DFT results

LaNi<sub>2</sub> (P6/mmm, #191) by r²SCAN → mean Bader atomic volume of lanthanum 21.8 Å^3, mean Bader atomic volume of nickel 17.8 Å^3
TiPd3Be2 (P4/mmm) by r²SCAN → real part ε<sub>1</sub> of the complex permittivity for 633 nm light -5.5, imaginary relative permittivity (2nk) at 633 nm 19